Relaxed structures from a DFT study of Bi on Si's site at the Frank partial of vacancy type in Si (Fd-3m)

They can include metastable forms and reference structures, such as a clean host or a free molecule. Learned potentials proposed many of the starting structures, and made any amorphous part.

The defect in the dipole's cell (BiSi615, charge -1), relaxed in r2SCAN:
616
Lattice="21.269 -20.057 -2.2998 19.0102 20.057 1.6686 0 0 15.3992" pbc="T T T"
Si 31.866 -7.076 -0.564
Si 34.032 -6.04 -0.584
Si 34.04 -3.641 -0.604
Si 29.595 -3.131 -0.6
Si 36.279 -2.784 -0.616
Si 23 -13.384 -0.358
Si 23.031 -11.032 -0.364
Si 29.714 -10.609 -0.449
Si 25.259 -10.161 -0.393
Si 25.292 -7.8 -0.395
Si 20.735 -7.299 -0.357
Si 27.483 -6.795 -0.434
Si 20.726 -4.993 -0.354
Si 27.513 -4.413 -0.422
Si 22.927 -4.219 -0.365
Si 18.594 -1.136 -0.371
Si 18.444 -17.273 -0.331
Si 20.716 -16.522 -0.341
Si 20.744 -14.172 -0.337
Si 16.189 -13.315 -0.298
Si 16.2 -10.955 -0.291
Si 18.482 -10.339 -0.327
Si 18.496 -8.022 -0.335
Si 14.017 -6.88 -0.291
Si 14.035 -4.547 -0.327
Si 16.34 -4.169 -0.344
Si 22.743 -1.94 -0.303
Si 11.759 -9.713 -0.192
Si 11.728 -7.326 -0.161
Si 24.849 -1.12 -0.237
Si 24.786 1.149 -0.16
Si 7.359 -6.053 -0.08
Si 27.05 1.438 -0.071
Si 7.392 -3.636 -0.039
Si 9.662 -2.887 -0.045
Si 2.822 -0.382 0.047
Si 7.316 0.437 0.134
Si 9.55 -0.35 0.244
Si 30.803 0.534 0.872
Si 32.963 -0.397 1.185
Si 30.746 -3.947 1.303
Si 32.892 -2.852 1.316
Si 13.178 -1.368 1.278
Si 39.71 -0.378 1.313
Si 37.467 0.4 1.292
Si 30.633 2.96 1.345
Si 30.731 -6.357 1.36
Si 15.456 -1.139 1.434
Si 32.904 3.675 1.364
Si 32.925 6.088 1.411
Si 26.369 -13.266 1.537
Si 26.396 -10.893 1.526
Si 28.576 -9.895 1.481
Si 28.613 -7.513 1.475
Si 24.124 -7.142 1.537
Si 24.126 -4.81 1.549
Si 26.318 -3.857 1.527
Si 15.427 1.127 1.53
Si 28.553 7.36 1.495
Si 28.521 9.745 1.525
Si 21.864 -17.289 1.581
Si 24.121 -16.494 1.572
Si 17.321 -14.12 1.619
Si 24.141 -14.132 1.563
Si 19.598 -13.422 1.593
Si 19.625 -11.083 1.593
Si 21.878 -10.318 1.566
Si 15.109 -10.092 1.643
Si 21.897 -7.984 1.562
Si 15.107 -7.749 1.629
Si 17.397 -7.241 1.593
Si 17.418 -4.943 1.582
Si 19.637 -4.226 1.575
Si 12.965 -3.655 1.596
Si 19.607 -1.919 1.564
Si 21.749 -1.149 1.623
Si 17.533 1.95 1.601
Si 26.25 4.579 1.639
Si 26.263 6.911 1.609
Si 21.799 10.358 1.65
Si 24.08 10.98 1.616
Si 24.094 13.342 1.627
Si 12.834 -10.643 1.715
Si 26.065 -1.561 1.691
Si 21.691 1.152 1.671
Si 17.355 4.229 1.677
Si 23.946 4.188 1.653
Si 12.772 4.422 1.739
Si 19.556 5.006 1.665
Si 19.545 7.313 1.674
Si 14.988 7.811 1.714
Si 21.784 8.039 1.653
Si 15.019 10.172 1.717
Si 17.248 11.045 1.687
Si 17.279 13.398 1.685
Si 19.535 14.188 1.665
Si 19.564 16.538 1.673
Si 21.838 17.291 1.664
Si 8.412 -6.996 1.829
Si 10.657 -6.369 1.79
Si 10.661 -3.952 1.838
Si 23.833 1.917 1.766
Si 12.8 6.799 1.754
Si 10.564 10.581 1.761
Si 3.977 -3.552 1.913
Si 6.248 -2.803 1.903
Si 27.576 0.242 1.893
Si 3.996 2.796 1.947
Si 10.691 3.144 1.934
Si 6.23 3.655 1.937
Si 6.239 6.046 1.91
Si 8.416 7.046 1.876
Si 6.198 -0.39 2.032
Si 3.961 0.404 1.983
Si 10.565 0.679 2.224
Bi 29.79 -0.749 3.01
Si 12.603 -0.12 3.145
Si 34.045 -3.634 3.241
Si 36.282 -2.779 3.232
Si 36.317 -0.386 3.2
Si 34.08 0.424 3.153
Si 31.867 -7.058 3.298
Si 34.034 -6.035 3.264
Si 29.548 -3.525 3.27
Si 34.03 2.84 3.282
Si 36.303 3.573 3.27
Si 29.715 -10.601 3.404
Si 27.435 -6.893 3.414
Si 27.439 -4.553 3.436
Si 16.452 -1.901 3.379
Si 14.218 1.583 3.45
Si 29.634 3.978 3.352
Si 29.624 6.399 3.397
Si 31.869 7.027 3.353
Si 18.442 -17.278 3.519
Si 20.713 -16.529 3.509
Si 20.738 -14.181 3.514
Si 22.99 -13.4 3.492
Si 23.015 -11.054 3.487
Si 18.486 -10.335 3.524
Si 25.238 -10.2 3.457
Si 18.501 -8.018 3.515
Si 25.258 -7.857 3.455
Si 20.74 -7.295 3.493
Si 20.733 -4.989 3.496
Si 14.034 -4.547 3.523
Si 16.34 -4.17 3.507
Si 22.934 -4.215 3.486
Si 18.594 -1.136 3.48
Si 18.538 1.164 3.529
Si 25.175 7.774 3.542
Si 25.172 10.118 3.533
Si 27.444 10.675 3.466
Si 16.197 -13.307 3.555
Si 16.206 -10.948 3.561
Si 14.017 -6.881 3.559
Si 22.76 -1.935 3.551
Si 24.867 -1.111 3.62
Si 20.679 1.936 3.588
Si 27.323 3.695 3.566
Si 13.97 3.869 3.639
Si 20.65 4.242 3.586
Si 16.159 4.823 3.612
Si 22.869 4.961 3.579
Si 16.155 7.15 3.63
Si 22.886 7.26 3.574
Si 18.382 7.997 3.604
Si 18.4 10.33 3.606
Si 13.876 10.893 3.647
Si 20.654 11.099 3.58
Si 13.905 13.272 3.637
Si 20.681 13.438 3.584
Si 16.133 14.141 3.613
Si 22.958 14.141 3.56
Si 16.155 16.505 3.607
Si 18.414 17.302 3.6
Si 11.76 -9.713 3.658
Si 11.728 -7.326 3.69
Si 24.828 1.156 3.714
Si 11.663 7.494 3.691
Si 11.701 9.882 3.686
Si 7.358 -6.052 3.77
Si 7.392 -3.635 3.811
Si 9.661 -2.887 3.805
Si 27.102 1.406 3.844
Si 9.558 6.321 3.802
Si 2.825 -0.382 3.898
Si 0.579 0.392 3.876
Si 7.366 2.872 3.865
Si 9.546 3.891 3.852
Si 7.313 0.437 3.983
Si 9.547 -0.35 4.092
Si 13.177 -1.368 5.127
Si 33.053 -0.406 5.105
Si 37.463 0.396 5.138
Si 30.738 -6.36 5.245
Si 30.761 -3.959 5.216
Si 32.914 -2.851 5.168
Si 39.708 -0.378 5.16
Si 30.908 0.536 5.171
Si 32.92 3.696 5.231
Si 28.578 -9.893 5.339
Si 28.615 -7.509 5.332
Si 15.455 -1.138 5.283
Si 30.656 2.992 5.286
Si 32.936 6.101 5.264
Si 28.554 7.362 5.342
Si 21.865 -17.288 5.431
Si 24.122 -16.493 5.423
Si 24.142 -14.132 5.414
Si 19.6 -13.422 5.445
Si 26.37 -13.265 5.39
Si 19.624 -11.083 5.445
Si 26.397 -10.891 5.377
Si 21.877 -10.319 5.417
Si 21.896 -7.986 5.415
Si 17.397 -7.241 5.443
Si 24.122 -7.148 5.389
Si 17.419 -4.943 5.432
Si 24.121 -4.818 5.405
Si 19.637 -4.226 5.425
Si 26.31 -3.876 5.385
Si 12.964 -3.655 5.446
Si 19.609 -1.92 5.413
Si 15.425 1.128 5.379
Si 17.532 1.951 5.45
Si 28.521 9.746 5.374
Si 17.325 -14.118 5.472
Si 15.11 -10.09 5.494
Si 15.107 -7.747 5.479
Si 26.085 -1.58 5.538
Si 21.752 -1.15 5.472
Si 21.692 1.151 5.521
Si 17.354 4.23 5.526
Si 23.947 4.188 5.504
Si 26.252 4.575 5.49
Si 19.555 5.007 5.514
Si 26.266 6.908 5.461
Si 19.545 7.314 5.523
Si 21.784 8.04 5.502
Si 21.798 10.359 5.499
Si 17.246 11.046 5.536
Si 24.08 10.981 5.465
Si 24.094 13.342 5.476
Si 17.277 13.398 5.535
Si 19.534 14.188 5.514
Si 19.564 16.538 5.522
Si 21.837 17.291 5.514
Si 12.836 -10.64 5.567
Si 10.657 -6.368 5.639
Si 23.833 1.917 5.62
Si 12.77 4.422 5.588
Si 12.797 6.8 5.604
Si 14.986 7.812 5.563
Si 15.018 10.172 5.566
Si 10.566 10.597 5.619
Si 8.412 -6.995 5.679
Si 10.66 -3.951 5.688
Si 8.417 7.053 5.728
Si 3.977 -3.552 5.763
Si 6.247 -2.802 5.752
Si 27.699 0.136 5.82
Si 3.963 0.405 5.834
Si 3.997 2.797 5.797
Si 10.691 3.144 5.783
Si 6.231 3.657 5.787
Si 6.241 6.05 5.761
Si 6.198 -0.391 5.883
Si 10.564 0.679 6.073
Si 29.72 -0.639 6.823
Si 12.601 -0.121 6.994
Si 34.148 0.416 7.039
Si 34.035 -6.043 7.117
Si 34.047 -3.645 7.093
Si 29.605 -3.132 7.093
Si 36.285 -2.785 7.084
Si 36.364 -0.391 7.075
Si 34.049 2.828 7.135
Si 36.315 3.575 7.123
Si 31.87 -7.081 7.164
Si 16.452 -1.9 7.228
Si 29.623 4.02 7.221
Si 31.868 7.033 7.206
Si 23.001 -13.384 7.343
Si 23.031 -11.032 7.337
Si 29.714 -10.61 7.258
Si 25.26 -10.162 7.307
Si 25.294 -7.802 7.306
Si 20.735 -7.3 7.344
Si 27.485 -6.797 7.266
Si 20.727 -4.993 7.348
Si 27.52 -4.415 7.282
Si 22.928 -4.219 7.338
Si 18.593 -1.135 7.328
Si 14.215 1.584 7.298
Si 29.617 6.426 7.256
Si 27.444 10.676 7.316
Si 18.451 -17.273 7.373
Si 20.721 -16.522 7.361
Si 20.747 -14.172 7.365
Si 16.185 -13.32 7.403
Si 16.198 -10.958 7.41
Si 18.48 -10.341 7.374
Si 18.496 -8.023 7.366
Si 14.017 -6.879 7.41
Si 14.034 -4.546 7.373
Si 16.34 -4.17 7.356
Si 22.761 -1.937 7.398
Si 18.536 1.165 7.378
Si 20.677 1.936 7.436
Si 27.322 3.677 7.413
Si 20.649 4.243 7.435
Si 22.867 4.963 7.427
Si 22.886 7.261 7.423
Si 25.175 7.776 7.39
Si 25.171 10.12 7.382
Si 20.653 11.1 7.429
Si 20.681 13.439 7.433
Si 22.958 14.142 7.409
Si 18.414 17.302 7.449
Si 11.758 -9.711 7.509
Si 11.727 -7.325 7.54
Si 24.873 -1.121 7.46
Si 13.97 3.869 7.488
Si 16.158 4.823 7.461
Si 16.154 7.151 7.479
Si 11.663 7.493 7.542
Si 18.381 7.998 7.452
Si 11.7 9.881 7.54
Si 18.399 10.33 7.455
Si 13.875 10.893 7.496
Si 13.905 13.272 7.487
Si 16.133 14.142 7.463
Si 16.156 16.506 7.457
Si 7.358 -6.05 7.619
Si 24.838 1.146 7.556
Si 7.391 -3.634 7.66
Si 9.661 -2.886 7.654
Si 2.824 -0.382 7.747
Si 0.579 0.392 7.725
Si 27.117 1.381 7.697
Si 7.366 2.872 7.715
Si 9.546 3.891 7.702
Si 9.558 6.32 7.652
Si 7.314 0.437 7.833
Si 9.548 -0.349 7.943
Si 30.73 0.375 8.795
Si 32.971 -0.416 8.903
Si 30.74 -3.886 9.027
Si 32.914 -2.857 9.015
Si 13.176 -1.367 8.976
Si 39.727 -0.38 9.02
Si 37.491 0.4 9.004
Si 30.722 -6.32 9.074
Si 15.454 -1.138 9.131
Si 30.622 2.913 9.079
Si 32.893 3.658 9.072
Si 32.921 6.078 9.112
Si 26.371 -13.26 9.239
Si 26.399 -10.884 9.227
Si 28.577 -9.883 9.186
Si 28.618 -7.495 9.179
Si 24.127 -7.139 9.238
Si 26.318 -3.859 9.229
Si 15.422 1.127 9.226
Si 28.55 7.371 9.199
Si 28.518 9.753 9.228
Si 21.869 -17.288 9.282
Si 24.125 -16.49 9.273
Si 17.32 -14.123 9.32
Si 24.145 -14.128 9.264
Si 19.598 -13.422 9.293
Si 19.625 -11.083 9.293
Si 21.879 -10.316 9.266
Si 15.107 -10.094 9.343
Si 21.899 -7.984 9.264
Si 15.105 -7.75 9.329
Si 17.395 -7.242 9.293
Si 17.416 -4.944 9.282
Si 24.127 -4.811 9.251
Si 19.634 -4.227 9.275
Si 12.964 -3.654 9.295
Si 19.607 -1.921 9.261
Si 21.75 -1.15 9.317
Si 17.527 1.951 9.296
Si 26.249 4.571 9.333
Si 26.263 6.906 9.307
Si 21.798 10.36 9.348
Si 24.079 10.983 9.313
Si 24.094 13.344 9.325
Si 12.833 -10.645 9.415
Si 26.074 -1.569 9.396
Si 21.692 1.15 9.365
Si 17.353 4.231 9.374
Si 23.944 4.186 9.351
Si 12.771 4.422 9.438
Si 19.554 5.008 9.362
Si 19.543 7.314 9.372
Si 14.987 7.812 9.412
Si 21.782 8.041 9.35
Si 15.019 10.172 9.414
Si 17.248 11.046 9.385
Si 17.279 13.398 9.384
Si 19.535 14.188 9.364
Si 19.565 16.538 9.372
Si 21.838 17.291 9.364
Si 8.41 -6.991 9.529
Si 10.656 -6.367 9.489
Si 10.66 -3.95 9.537
Si 23.834 1.914 9.457
Si 12.8 6.8 9.454
Si 10.564 10.578 9.48
Si 3.977 -3.552 9.613
Si 6.248 -2.802 9.602
Si 3.997 2.796 9.648
Si 10.691 3.144 9.633
Si 6.23 3.654 9.638
Si 6.24 6.046 9.613
Si 8.416 7.046 9.581
Si 6.199 -0.39 9.732
Si 27.689 0.14 9.686
Si 3.963 0.404 9.683
Si 10.564 0.679 9.924
Si 29.71 -0.667 10.651
Si 12.602 -0.12 10.845
Si 34.05 -3.644 10.942
Si 29.587 -3.141 10.941
Si 36.286 -2.784 10.933
Si 36.327 -0.39 10.902
Si 34.089 0.407 10.855
Si 31.862 -7.049 10.998
Si 34.037 -6.041 10.965
Si 34.034 2.823 10.981
Si 36.304 3.57 10.97
Si 29.623 3.979 11.043
Si 29.716 -10.597 11.104
Si 27.479 -6.799 11.115
Si 27.514 -4.423 11.13
Si 16.45 -1.901 11.076
Si 14.218 1.582 11.149
Si 29.621 6.4 11.092
Si 31.866 7.024 11.052
Si 18.446 -17.276 11.217
Si 20.717 -16.523 11.208
Si 20.744 -14.173 11.213
Si 22.999 -13.386 11.191
Si 23.029 -11.034 11.186
Si 18.481 -10.341 11.223
Si 25.257 -10.164 11.156
Si 18.497 -8.022 11.215
Si 25.291 -7.805 11.155
Si 20.737 -7.298 11.193
Si 20.73 -4.991 11.196
Si 14.033 -4.547 11.222
Si 16.338 -4.17 11.205
Si 22.931 -4.216 11.185
Si 22.751 -1.936 11.248
Si 18.591 -1.136 11.175
Si 18.53 1.164 11.223
Si 25.171 7.779 11.234
Si 25.169 10.122 11.229
Si 27.441 10.683 11.166
Si 16.184 -13.321 11.253
Si 16.198 -10.958 11.259
Si 14.016 -6.88 11.258
Si 24.858 -1.113 11.312
Si 20.67 1.936 11.277
Si 27.316 3.686 11.259
Si 13.971 3.867 11.337
Si 20.647 4.243 11.283
Si 16.159 4.823 11.311
Si 22.864 4.963 11.275
Si 16.155 7.15 11.329
Si 22.883 7.262 11.27
Si 18.382 7.997 11.303
Si 18.4 10.33 11.305
Si 13.88 10.89 11.347
Si 20.654 11.1 11.279
Si 13.909 13.268 11.338
Si 20.682 13.439 11.284
Si 16.137 14.138 11.314
Si 22.959 14.142 11.259
Si 16.159 16.501 11.308
Si 18.417 17.301 11.301
Si 11.758 -9.713 11.356
Si 11.727 -7.326 11.388
Si 24.822 1.153 11.403
Si 11.667 7.488 11.396
Si 11.706 9.873 11.394
Si 7.358 -6.05 11.47
Si 7.392 -3.634 11.511
Si 9.661 -2.886 11.504
Si 27.098 1.395 11.542
Si 9.56 6.318 11.504
Si 2.834 -0.383 11.601
Si 0.593 0.393 11.579
Si 7.367 2.872 11.566
Si 9.548 3.89 11.553
Si 7.314 0.437 11.683
Si 9.548 -0.351 11.793
Si 30.738 0.368 12.616
Si 13.179 -1.368 12.827
Si 32.978 -0.418 12.757
Si 37.471 0.397 12.834
Si 30.72 -6.316 12.924
Si 30.736 -3.881 12.877
Si 32.916 -2.854 12.863
Si 39.714 -0.379 12.858
Si 30.62 2.909 12.929
Si 32.888 3.658 12.921
Si 28.578 -9.881 13.035
Si 28.617 -7.491 13.028
Si 15.456 -1.138 12.982
Si 32.919 6.077 12.961
Si 28.549 7.368 13.034
Si 21.865 -17.287 13.131
Si 24.122 -16.491 13.122
Si 24.143 -14.128 13.113
Si 19.598 -13.421 13.142
Si 26.371 -13.259 13.088
Si 19.625 -11.082 13.143
Si 26.399 -10.883 13.075
Si 21.879 -10.315 13.115
Si 21.899 -7.983 13.113
Si 17.395 -7.242 13.142
Si 24.126 -7.138 13.087
Si 17.416 -4.944 13.13
Si 24.126 -4.809 13.101
Si 19.634 -4.227 13.123
Si 26.316 -3.857 13.075
Si 12.964 -3.655 13.146
Si 19.602 -1.921 13.11
Si 15.426 1.127 13.079
Si 17.533 1.95 13.149
Si 28.518 9.75 13.069
Si 17.321 -14.121 13.168
Si 15.108 -10.093 13.191
Si 15.105 -7.749 13.178
Si 26.06 -1.569 13.243
Si 21.743 -1.15 13.167
Si 21.673 1.151 13.21
Si 17.354 4.23 13.225
Si 23.94 4.19 13.2
Si 26.242 4.588 13.175
Si 19.555 5.006 13.214
Si 26.259 6.918 13.152
Si 19.545 7.313 13.223
Si 21.784 8.04 13.201
Si 21.798 10.359 13.198
Si 17.249 11.044 13.236
Si 24.079 10.981 13.164
Si 24.094 13.343 13.176
Si 17.281 13.396 13.236
Si 19.536 14.187 13.215
Si 19.565 16.537 13.223
Si 21.839 17.291 13.214
Si 12.834 -10.643 13.263
Si 10.656 -6.369 13.338
Si 23.809 1.919 13.297
Si 12.773 4.416 13.289
Si 12.803 6.791 13.304
Si 14.989 7.81 13.264
Si 15.021 10.17 13.266
Si 10.566 10.602 13.32
Si 8.412 -6.996 13.378
Si 10.66 -3.951 13.387
Si 8.42 7.055 13.428
Si 3.978 -3.553 13.463
Si 6.248 -2.803 13.453
Si 27.668 0.148 13.511
Si 3.967 0.406 13.537
Si 3.999 2.799 13.498
Si 10.693 3.141 13.483
Si 6.233 3.659 13.487
Si 6.243 6.053 13.462
Si 6.2 -0.391 13.585
Si 10.566 0.677 13.773
Si 29.695 -0.646 14.462
Si 36.341 -0.39 14.75
Si 12.604 -0.121 14.695
Si 34.111 0.409 14.698
Si 34.037 2.822 14.824
Si 36.307 3.571 14.817
Si 16.452 -1.9 14.928
Si 29.617 4.008 14.873
Si 29.614 6.419 14.935
Si 31.864 7.028 14.9
Si 14.219 1.582 15
Si 27.444 10.674 15.015
Si 18.537 1.165 15.078
Si 20.678 1.936 15.136
Si 27.311 3.718 15.098
Si 20.649 4.242 15.135
Si 22.867 4.962 15.128
Si 22.886 7.261 15.123
Si 25.174 7.777 15.088
Si 25.171 10.121 15.081
Si 20.655 11.099 15.13
Si 20.682 13.437 15.135
Si 22.959 14.141 15.11
Si 13.972 3.867 15.189
Si 16.159 4.822 15.162
Si 16.156 7.15 15.18
Si 11.667 7.488 15.239
Si 18.383 7.996 15.154
Si 11.705 9.874 15.232
Si 18.401 10.329 15.156
Si 13.878 10.89 15.196
Si 13.906 13.27 15.189
Si 16.135 14.139 15.163
Si 16.156 16.503 15.159
Si 18.415 17.301 15.15
Si 0.577 0.393 15.425
Si 7.367 2.872 15.415
Si 9.548 3.889 15.401
Si 9.56 6.318 15.35
